{"compound": "GaBN2", "space_group": "P-4m2", "method": "PET-OMAD-S+D3(BJ) (machine-learned potential)", "wavenumber of the lowest-lying optical phonon at the Brillouin zone centre (negative if imaginary) [cm⁻¹]": 329.4}
{"compound": "Ge7C", "space_group": "P3m1", "method": "GFN1-xTB (tight binding)", "wavenumber of the lowest-lying optical phonon at the Brillouin zone centre (negative if imaginary) [cm⁻¹]": 39.38}
{"compound": "Ti2SrBaO6", "space_group": "Imm2", "method": "PBEsol", "wavenumber of the lowest-lying optical phonon at the Brillouin zone centre (negative if imaginary) [cm⁻¹]": -43.08, "average high-frequency dielectric constant": 6.226, "n_avg (long-wavelength limit, mean over directions)": 2.495, "measured": "Ba0.5Sr0.5TiO3 (alloy, Pm-3m): electronic permittivity 5.72 (298 K, square of refractive index, film deposited at 40% OMR, refractive index squared), refractive index 2.37 (film, at 600 nm, 298 K)"}
{"compound": "trigonal Mg3Sb2", "system": "under biaxial strain of -3% in the (10-10) plane", "method": "LAK", "wavenumber of the lowest-lying optical phonon at the Brillouin zone centre (negative if imaginary) [cm⁻¹]": 37.11}
{"compound": "rocksalt TiC", "system": "[001] axis strained uniaxially by +1%", "method": "MEAM (force field)", "wavenumber of the lowest-lying optical phonon at the Brillouin zone centre (negative if imaginary) [cm⁻¹]": 676.0}
{"compound": "GaS", "system": "two-dimensional structure", "method": "PBEsol+D3", "wavenumber of the lowest-lying optical phonon at the Brillouin zone centre (negative if imaginary) [cm⁻¹]": 69.18}
{"compound": "rocksalt ZrC", "space_group": "Fm-3m", "system": "[001] axis strained uniaxially by +3%", "method": "LDA", "wavenumber of the lowest-lying optical phonon at the Brillouin zone centre (negative if imaginary) [cm⁻¹]": 361.9}
{"compound": "Fe4CoPd2Ni", "space_group": "R3m", "method": "EAM (force field)", "wavenumber of the lowest-lying optical phonon at the Brillouin zone centre (negative if imaginary) [cm⁻¹]": 110.3}
{"compound": "YSc3InN5", "space_group": "Cm", "method": "PET-OMAD-S (machine-learned potential)", "wavenumber of the lowest-lying optical phonon at the Brillouin zone centre (negative if imaginary) [cm⁻¹]": 113.8}
{"compound": "Cu2O", "space_group": "Pn-3m", "method": "PBE+U", "wavenumber of the lowest-lying optical phonon at the Brillouin zone centre (negative if imaginary) [cm⁻¹]": 57.79}
{"compound": "SnSi3", "space_group": "P3m1", "method": "GFN1-xTB (tight binding)", "wavenumber of the lowest-lying optical phonon at the Brillouin zone centre (negative if imaginary) [cm⁻¹]": 55.08}
{"compound": "TaInBa2O6", "space_group": "P4/mmm", "method": "PET-MAD-S 1.6 (machine-learned potential)", "wavenumber of the lowest-lying optical phonon at the Brillouin zone centre (negative if imaginary) [cm⁻¹]": -130.2}
{"compound": "Mo2Ti3N5", "space_group": "R-3m", "method": "PET-OMat-S (machine-learned potential)", "wavenumber of the lowest-lying optical phonon at the Brillouin zone centre (negative if imaginary) [cm⁻¹]": 94.92}
{"compound": "wurtzite BN", "system": "under biaxial strain of +1% in the (0001) plane", "method": "r2SCAN", "wavenumber of the lowest-lying optical phonon at the Brillouin zone centre (negative if imaginary) [cm⁻¹]": 485.8, "average high-frequency dielectric constant": 4.479, "measured": "unstrained BN (cubic, F-43m): electronic permittivity 4.5 (300 K)"}
{"compound": "TaNbP2", "space_group": "Imm2", "system": "-2.4% biaxial strain in the (010) plane", "method": "SevenNet-0 (machine-learned potential)", "wavenumber of the lowest-lying optical phonon at the Brillouin zone centre (negative if imaginary) [cm⁻¹]": 112.1}
{"compound": "GaN", "system": "sheet", "method": "PBE+D3(BJ)", "wavenumber of the lowest-lying optical phonon at the Brillouin zone centre (negative if imaginary) [cm⁻¹]": 250.9}
{"compound": "Al3PAs2", "space_group": "Imm2", "system": "in the Ga3PAs2 lattice", "method": "PBEsol", "wavenumber of the lowest-lying optical phonon at the Brillouin zone centre (negative if imaginary) [cm⁻¹]": 89.99}
{"compound": "AlIn2As2Sb", "space_group": "Imm2", "method": "CHGNet 0.3.0 (machine-learned potential)", "wavenumber of the lowest-lying optical phonon at the Brillouin zone centre (negative if imaginary) [cm⁻¹]": 14.55}
{"compound": "V2SSe3", "space_group": "P-3m1", "method": "PBE+D3(BJ)", "wavenumber of the lowest-lying optical phonon at the Brillouin zone centre (negative if imaginary) [cm⁻¹]": 17.40}
{"compound": "InBP2", "space_group": "P-4m2", "method": "PET-MAD-S 1.6 (machine-learned potential)", "wavenumber of the lowest-lying optical phonon at the Brillouin zone centre (negative if imaginary) [cm⁻¹]": 142.2}
{"compound": "AlGaN2", "space_group": "P3m1", "method": "r2SCAN", "wavenumber of the lowest-lying optical phonon at the Brillouin zone centre (negative if imaginary) [cm⁻¹]": 190.6}
{"compound": "TiWCoAl", "space_group": "Pmmm", "method": "PET-OMat-S (machine-learned potential)", "wavenumber of the lowest-lying optical phonon at the Brillouin zone centre (negative if imaginary) [cm⁻¹]": 91.35}
{"compound": "Tl2TeCl6", "space_group": "Fm-3m", "system": "+2% uniaxial strain along [001], other dimensions held", "method": "LDA", "wavenumber of the lowest-lying optical phonon at the Brillouin zone centre (negative if imaginary) [cm⁻¹]": -50.45}
{"compound": "Bi2Se2Te", "system": "sheet, +2% biaxial strain in its plane", "method": "r2SCAN", "wavenumber of the lowest-lying optical phonon at the Brillouin zone centre (negative if imaginary) [cm⁻¹]": 38.23}